Calculated properties

formula & symmetry & case & theory & remark & result \\
\hline
a-InGaZnO4 & - & O atom (of a hydroxyl; neighbours Zn at 1.93 Å (which has 4 O), Ga at 1.96 Å (6 O); H at 0.992 Å; 0.99 Å from the defect) at interstitial H (charge -1; as a hydroxyl; nearest metals Zn at 2.2 Å, Ga at 2.2 Å, Ga at 2.6 Å, Zn at 2.8 Å and In at 3.1 Å) & r²SCAN ΔSCF & a learned potential made the glass; metals trap two of the electrons, and in HSE06 such forms are almost never as stable as charge +1; includes a lasting rearrangement of the glass; without the cell's charged background, about 0.2 eV higher per unit of positive charge & ΔBE(O 1s) relative to the O mean in the defect-free film 0.59 eV \\
(101) face of alpha-cristobalite SiO2 carrying 4.9 hydroxyls per square nanometre as single silanols & - & O atom (in C8H14HfNO; bonded to C and Hf; accepting an H bond from O) of the adsorbed product of the step O-Hf(C5H5)(NMe2)2* + MeOH → O-Hf(C5H5)(NMe2)(OMe)* + HNMe2 (earlier: HfCp(NMe2)3 binds at O-H and loses NMe2 as HNMe2), adsorbate coverage of 0.61 per nm² & HSE06 ΔSCF on r²SCAN+rVV10 geometries & not checked against measurements; the product may have lower forms & O 1s BE shift from O bonded to H and C in methanol vapor -1.85 eV \\
a-In–Ga–Zn–O with cation ratio In:Ga:Zn = 3:1:2 & - & O atom (neighbours In at 2.08 Å (which has 4 O), In at 2.17 Å (5 O), In at 2.33 Å (6 O), In at 2.35 Å (5 O); 2.71 Å from the defect) at an O vacancy holding one H (charge +1; as H on metal; the missing O was bonded to 3 In and 1 Ga; nearest metals In at 2.0 Å, In at 2.2 Å, In at 2.3 Å, Ga at 2.8 Å and Zn at 3.2 Å) & HSE06 ΔSCF on r²SCAN geometries & not checked against measurements; a learned potential made the glass; without the cell's charged background, about 0.2 eV higher per unit of positive charge & ΔBE(O 1s) relative to the O mean in the defect-free film -0.01 eV \\
beta-gallia & C2/m & nearest-neighbor In_Ga–Ga_i pair, charge +1, on the Ga site with 6 O at 1.94 to 2.07 Å, atom: O with 3 Ga at 1.86 to 2.04 Å and 1 In at 2.20 Å, 2.0 Å from the defect & HSE06 ΔSCF on r²SCAN geometries & such values missed their lab check & O 1s XPS chemical shift vs. the equivalent site in the defect-free crystal 0.13 eV; O 1s core-level shift with respect to the site-averaged pristine bulk value 0.23 eV \\
HfSiO4/Si(001) & - & O atom (bonded to 1 Si at 1.63 Å and 2 Hf at 2.05 to 2.19 Å; 5.9 Å into the amorphous HfSiO4 from the interface) in a stack & r²SCAN ΔSCF on HSE06 geometries & atoms' shifts narrowly missed their lab check; one small model of the interface & oxygen 1s binding energy minus its average over the interior of the amorphous HfSiO4 layer 0.47 eV \\
amorphous HfO2 between TiN(001) electrodes with 5.2 more O per nm² & - & O atom (bonded to 3 Hf at 1.98 to 2.31 Å; 4.9 Å from the defect's centre; 4.4 Å into the amorphous HfO2 from the electrode's outer plane) at an O vacancy (4.2 Å into the amorphous HfO2 from the electrode's outer plane) in a stack & PBEsol ΔSCF on r²SCAN geometries & atoms' shifts narrowly missed their lab check; one small model of the interface; the stack has a lower, rebuilt form; includes a wider rearrangement of the stack & O 1s core-level shift (CLS) referenced to the same atom in the defect-free cell 0.66 eV; initial-state contribution to the O 1s core-level shift relative to the same atom without the defect 0.63 eV; final-state component of the O 1s CLS vs. the same atom in the defect-free cell 0.03 eV \\